Computed values

At the HSE06 level, a Si dangling bond (backed by two Si and one Ge, a centre of the Pb family) near the interface of SiO2 on biaxially strained Si0.75Ge0.25(001) (in-plane lattice constant of Si) (0.9 Å into the Si0.75Ge0.25 from interface 1, total charge 0, reaction: Si-H + H2S → Si-SH + H2) (remark: one path at one site in one model; not checked against measurements) shows a transition-state energy relative to the isolated neutral passivated site and gas-phase H2S of 2.27 eV.